Crystal; Symmetry; Case; Method; Remark; Result
orthorhombic Cu₂Ge; Pnma; -; HSE06; doubtful: it includes the strain energy of another functional's geometry; total-energy difference E − E_Fm3̄m -104.9 meV atom⁻¹
RbCoO6I; P312; -; PBEsol; -; lowest ω_opt(Γ) (< 0 if imaginary) 68.07 cm^-1
Sn6Si3C; I-4m2; at 4 GPa; PET-MAD-S 1.6 (machine-learned potential); -; mean atomic volume 24.6 Å3/atom
cubic ordered Cu₂Zn₀.₅Cd₀.₅O₄; F4̄3m; -; PBEsol; -; mean atomic volume 10.7 Å3/atom